Computed values

Crystal & Symmetry & Functional & Bulk modulus K [GPa] \\
\hline
Pt₄Pd₄Zr & Cm, no. 8 & PBEsol & 232 \\